Calculated properties

We ran r2SCAN+rVV10 on 1L phosphorene supported on RuO<sub>2</sub>(110) (remark: the sheet didn't stay whole) and found that its unrelaxed work of separation is 1.865 J/m², its spacing is 1.571 Å, its work function of the contact is 5.456 eV and its change of vacuum level on adding the sheet is -1.087 eV. We ran r2SCAN+rVV10 on 1L SnO supported on Ta(110) and found that its unrelaxed work of separation is 1.662 J/m², its spacing is 2.479 Å, its work function of the contact is 4.972 eV and its change of vacuum level on adding the sheet is -1.171 eV. We ran r2SCAN+rVV10 on 1L ZrSe<sub>2</sub> supported on RhTe<sub>2</sub> and found that its unrelaxed work of separation is 0.316 J/m², its spacing is 3.243 Å, its work function of the contact is 5.188 eV and its change of vacuum level on adding the sheet is 0.006 eV. When 1L InSe supported on Zr(0001) is calculated with r2SCAN+rVV10 (remark: the sheet didn't stay whole), the unrelaxed work of separation is 4.636 J/m², the spacing is 1.984 Å, the work function of the contact is 4.369 eV and the change of vacuum level on adding the sheet is 0.735 eV. When 1L arsenene supported on Pt(111) is calculated with r2SCAN+rVV10, the unrelaxed work of separation is 1.872 J/m², the spacing is 2.236 Å, the work function of the contact is 5.901 eV and the change of vacuum level on adding the sheet is -1.213 eV. We ran r2SCAN+rVV10 on 1L PtTe<sub>2</sub> supported on NbSe<sub>2</sub> and found that its unrelaxed work of separation is 0.360 J/m², its spacing is 3.239 Å, its work function of the contact is 5.808 eV and its change of vacuum level on adding the sheet is -0.958 eV. When 1L WSSe (S side down) supported on NiTe<sub>2</sub> is calculated with r2SCAN+rVV10, the unrelaxed work of separation is 0.294 J/m², the spacing is 3.455 Å, the work function of the contact is 4.656 eV and the change of vacuum level on adding the sheet is -0.667 eV. When 1L WSSe (Se side down) supported on AuIn<sub>2</sub>(111) is calculated with r2SCAN+rVV10, the unrelaxed work of separation is 0.410 J/m², the spacing is 2.968 Å, the work function of the contact is 4.210 eV and the change of vacuum level on adding the sheet is 0.644 eV.